DFT results

r2SCAN meta-GGA gives a Ga atom (bonded to 4 O; 2.56 Å from the defect) at an O vacancy holding two H (charge 0; as two H on metals; the missing O was bonded to 2 In and 2 Ga; nearest metals Ga at 2.2 Å, In at 2.3 Å, In at 2.4 Å, Ga at 2.5 Å and In at 3.4 Å) in amorphous InGaZnO_x (In/Ga/Zn molar ratio 2/3/1) (remark: not checked against measurements; a learned potential made the glass; with the core hole its sign may differ) an initial-state Ga 1s binding-energy shift (relative to its element's mean in the defect-free film) of 0.26 eV and an initial-state Ga 1s binding-energy shift (relative to the same atom without the defect) of -0.05 eV.

r2SCAN meta-GGA gives a Ga atom (bonded to 5 O; 3.83 Å from the defect) at interstitial H (charge +1; as a hydroxyl; nearest metals Ga at 2.4 Å, Ga at 2.5 Å, Ga at 2.5 Å, Ga at 2.6 Å and In at 3.2 Å) in amorphous In-Ga oxide (In:Ga = 1:1) (remark: not checked against measurements; a learned potential made the glass; without the cell's charged background, about 0.2 eV higher per unit of positive charge; with the core hole its sign may differ) an initial-state Ga 1s binding-energy shift (relative to its element's mean in the defect-free film) of -0.12 eV and an initial-state Ga 1s binding-energy shift (relative to the same atom without the defect) of -0.01 eV.